MEAM (force field) run on cubic intermetallic MnFe in Pm-3m, (110) facet, 9.7 Å film finished: surface energy = 1.86 J/m2
PBE run on Sb1 Sc1 Sn1 Te4, neutral Sn_Sb in a sheet, 28-atom cell, from the pure elements (remark: doubtful: it includes the strain energy of another functional's geometry) finished: formation energy = -0.29 eV